DFT results

| crystal | space group | method | result |
|---|---|---|---|
| Al2WO6 | P42/mnm, #136 | r2SCAN+rVV10 | crystallographic density Dx 6.44 g/cc; formation energy ΔEcp relative to the most competing phases 1 meV per atom; cohesive energy 6.57 eV atom⁻¹ |
| Ni2AlGe3 | C2221, #20 | DFT-r2SCAN | crystallographic density Dx 7.01 g/cc; formation energy ΔEcp relative to the most competing phases 50 meV per atom; cohesive energy 4.34 eV atom⁻¹; N(EF) 0.22 per eV per atom |